Computed values

V_O–F pair near the orthorhombic Hf0.5Zr0.5O2(100)/amorphous SiO2 heterointerface, in the amorphous SiO2, 1.9 Å away from interface 1 / HISS (remark: one site in one model; shallow levels aren't counted) / stable charge with the Fermi level at the VBM of orthorhombic Hf0.5Zr0.5O2: 1 e / stable charge with the Fermi level at the CBM of orthorhombic Hf0.5Zr0.5O2: -1 e
reaction IrF* → Ir* + F* on Si-terminated IrSi(011) (axes b < a < c) precovered with 5.1 F per nm², simulation cell of 1.57 nm² in the surface plane / optB88-vdW//rev-vdW-DF2 (remark: the same calculation in rev-vdW-DF2 missed its lab check on clean surfaces' barriers; the surface itself rearranges; the layer rearranges into a higher form than its reference, and a lower one may exist; an adsorbed state may be short-lived) / reverse activation barrier from the separately adsorbed products: 0.47 eV
Be substituting for Ni in amorphous Ni50Ta50, mean across local environments, one per site / RPBE on r2SCAN geometries (remark: the same calculation in r2SCAN missed its lab check; a learned potential made the glass; only 2 sites gave a value; sites were chosen for an easy hop of the host's atom) / activation energy of the vacancy hop relative to Ni's own (barrier difference less binding): 0.29 eV
m-ZrO2, Cr(Zr), charge -2, spin 2, about C1 symmetry, nucleus: O with 1 Cr at 2.12 Å and 3 Zr at 2.14 to 2.25 Å, 2.12 Å from the atom with the most spin / DD-PBE0 on HSE06 geometries / isotropic ¹⁷O hyperfine coupling a: 0.99 MHz / axial ¹⁷O hyperfine coupling b (A∥ = a + 2b): -0.62 MHz / quadrupole coupling eQVzz/h of ¹⁷O: -1.06 MHz / net spin on the atom (in its Voronoi cell): 0.024 electrons
interstitial O defect in the near-interface region of an amorphous HfO2/monolayer MoS2 stack, 0.2 Å into the monolayer MoS2 from interface 2, bonded to 1 Hf + 1 S at charge 0, bonded to 1 H + 2 Hf at charge -2 / HSE06+D3(BJ) (remark: one site in one model; this method missed its lab check) / isotropic Mo-95 hyperfine coupling of the atom with the most spin (charge state -1): 17.0 MHz
amorphous oxide with a metal composition of In:Ga:Zn = 3:1:1, O atom (neighbours Zn at 1.95 Å (which has 4 O), In at 2.11 Å (5 O), In at 2.15 Å (6 O), In at 2.20 Å (6 O); 2.27 Å from the defect) at an O vacancy with one H 3.9 Å away (charge +1; as H on metal; the missing O was bonded to 1 In and 3 Zn; the metals nearest to the vacant site are Zn at 2.0 Å, Zn at 2.1 Å, Zn at 2.4 Å, In at 2.5 Å and In at 3.0 Å) / LAK on r2SCAN geometries (remark: such values missed their lab check; a learned potential made the glass; the sign means little, as η is near 1) / quadrupole coupling C_Q of ¹⁷O: -1.96 MHz / field-gradient asymmetry η: 0.92
Mo2C in Pbcn, No. 60, B at a vacancy trap on the C sublattice / PBEsol on rescaled r2SCAN geometries (remark: not checked against measurements) / log10 of the vacancies per host atom needed to trap half of the B (100 °C): -23.2 / log10 of the vacancies per host atom needed to trap half of the B (400 °C): -13.0 / log10 of the vacancies per host atom needed to trap half of the B (800 °C): -8.3
hydroxylated (001) face of anatase-phase TiO2 bearing 4.7 terminal OH groups per square nanometer, Ga atom (bonded to 3 C, and to O of the surface) of intact adsorbed GaMe3, adsorbate coverage of 0.78 per nm² / PBEsol ΔSCF on r2SCAN+rVV10 geometries (remark: its lab check passed, but had no case like this; the real surface's full reconstruction is left out; its calibration, in a metal, may not carry over) / core-level Ga 2p3/2 binding energy (from the vacuum level of the adsorbate-free surface, calibrated to one measured line): 1121.42 eV
TaN in P-62m, No. 189, mode I cleavage on (0001), ε phase, cleaved through an atomic plane whose atoms are split between the two halves, N-terminated on one side and Ta+N-terminated on the other / RPBE on rescaled r2SCAN geometries (remark: not checked against measurements; may be of another magnetic state; this cut was chosen for its relaxed work, and a flat one may break fewer bonds) / rigid work of separation (both faces together, unrelaxed): 6.85 J/m² / peak traction (in rigid separation, estimated at r2SCAN's peak opening): 56.3 GPa
amorphous HfO2 with 6.7 OH groups/nm², Cl atom (bonded to Al, and to Hf of the surface) of intact adsorbed AlMeCl2, adsorbate coverage of 0.84 per nm² / HSE06 ΔSCF on r2SCAN+rVV10 geometries (remark: not checked against measurements; one small patch, and a learned potential made the glass; partly dissociated, with a bond stretched by over 18%) / core-level Cl 2p3/2 binding-energy shift (relative to Cl bonded to Al in gaseous AlMeCl2): -3.37 eV
Al0.25Ga0.75As/GaAs(001) with the Al0.25Ga0.75As coherently strained to the substrate, Ga atom (bonded to 1 Ga at 2.37 Å and 3 As at 2.48 to 2.50 Å; bonded to the added Ga; 6.3 Å into the Al0.25Ga0.75As from the interface) at Ga on As's site (charge -2; 5.0 Å into the Al0.25Ga0.75As from the interface) in a stack / HSE06 ΔSCF (remark: atoms' shifts narrowly missed their lab check; one small model of the interface; the alloy is an ordered stand-in; includes this model's interface dipole) / core-level Ga 2p binding-energy shift (relative to the mean line inside the GaAs without the defect): -1.25 eV
hydrogen interstitial close to the amorphous HfO2/amorphous SiO2 interface, 1.8 Å inside a-HfO2 from interface 1, coordinated by 1 O (q = +1) or 2 Hf (q = -1) / HISS (remark: one site in one model; its depth differs with its charge; the same calculation in HSE06 missed its lab check) / transition level above valence band of amorphous HfO2 (+1/-1): 4.56 eV